Computed values

Within PET-OMat-S (machine-learned potential), NbZn2Ga (space group P4/mmm) (ε_[100] = -1.5%, uniaxial) is found to have a lowest optical phonon frequency at Γ (imaginary shown as negative) of 138.7 1/cm.
Within r2SCAN, Ti4IrAg (space group P4/mmm) is found to have a unit-cell edge length a of 3.015 Å, a c-axis lattice parameter of 10.76 Å, a crystal density of 8.350 g/cm^3, an average nearest-neighbor distance of 2.751 Å, a d_min(Ti–first shell) of 2.677 Å and a longest Ti–X distance (X = first-shell neighbor) of 3.415 Å.
Within r2SCAN, SrNa2SiTe4 (space group I222) (on the lattice of SrAg2SiTe4) is found to have a lowest optical phonon frequency at Γ (imaginary shown as negative) of 23.10 1/cm.
Within WC, CsKPt3Se4 (space group Fmm2) is found to have a mean atomic volume of 27.8 Å³ per atom.
RbCa2O6At (space group R-3) was studied in r2SCAN+D3(BJ)-ATM, where its E_form equals -1.82 eV per atom.
Within r2SCAN, HfSi3O8 (space group C2/m) is found to have a crystal density of 6.091 g/cm^3, an average nearest-neighbor distance of 1.805 Å, a unit-cell edge length a of 8.558 Å, a cell parameter along the b axis of 5.726 Å, a c-axis lattice parameter of 4.351 Å and a conventional unit cell angle β of 92.46 deg.
SnSTe (space group P6_3mc) was studied in LDA (remark: doubtful: it relaxed to a cell whose proportions differ from the given one's by over 8%), where its mean atomic volume equals 25.0 Å³ per atom.
In2BiS (space group R-3m) was studied in PET-OMat-S (machine-learned potential) (remark: without LO-TO splitting), where its maximum zone-center phonon frequency (no LO-TO splitting) equals 113 1/cm.